CuPtSbS₃ in P2₁2₁2₁, temperature: 300 by HSE06 → lattice thermal conductivity along the most conductive direction at 300 K from the Boltzmann transport equation with HSE06 5.54 W/mK, average lattice thermal conductivity without isotope scattering at 300 K from the Boltzmann transport equation using HSE06 3.73 W/mK, relative contribution of four-phonon processes to the scattering of heat-carrying modes at 300 K, from the Boltzmann transport equation with HSE06 8.0 %, Λ50 at 300 K (phonon BTE, HSE06) 69.9 nm, BTE-calculated a-axis lattice thermal conductivity κL at T = 300 K at the HSE06 level 2.66 W/mK, κph,b (300 K, HSE06 BTE) 5.54 W/mK